DFT results

In3GaP3Sb in #6, Sb_In^{0} (next to 3 P and 1 Sb), cell size N_atoms = 32 by PBE+D3(BJ) (remark: doubtful) -> total spin moment ms of the cell 0.163 Bohr magnetons, maximum atom-resolved spin moment 0.069 Bohr magnetons
Ga4Al4As3Sb5 in #1, Te_Sb (site 5 of 5), 1 out of 10 by PBEsol (remark: doubtful: it includes the strain energy of another functional's geometry) -> substitution energy E_sub -0.02 eV